DFT results

## CHCHCCCHCHCC adsorbed on the Rh(100) surface
optB88-vdW//rev-vdW-DF2 results
remark: the same calculation in rev-vdW-DF2 missed its lab check
formation energy ΔEf with respect to gaseous CH₄ and H₂: 7.75 eV